Calculated properties

According to HISS, near-interfacial V_O in an amorphous ZrO₂/Al₂O₃ bilayer, both layers amorphous (0.6 angstroms inside the ZrO₂ (amorphous) from interface 1) (remark: one site in one model; shallow levels aren't counted; a lower structure may be missing) has a stable charge state at the VBM of amorphous ZrO₂ of 2 e and an equilibrium charge state at E_F = E_C in a-ZrO₂ of 0.00 e.